DFT results

Compound & Symmetry & System & Theory & Result & expt. \\
\hline
Mg$_2$SnGeO$_6$ & No. 146 & neutral vacant magnesium site ($\mathrm{Va_{Mg}}$) (site 2 of 2), periodic cell with 40 atoms & GGA-PBE & total magnetization of the cell 2 μ_B; maximum local spin moment 0.197 μ_B & - \\
CoPd$_2$Ni$_2$ & No. 107 & (110) face, 5.6 Å thick film & PET-OMat-S (machine-learned potential) & surface energy per unit area 1.88 J m⁻² & - \\
β-Si$_3$N$_4$ & - & (0001) face, 4.4 Å thick film & HSE06@PBE & valence band maximum below the vacuum level 6.75 eV & - \\
hexagonal close-packed Ni & - & (0001) face, 18.1 Å thick film & r²SCAN & WF 4.91 eV & Ni (fcc, Fm-3m): work function = 5.15 eV \\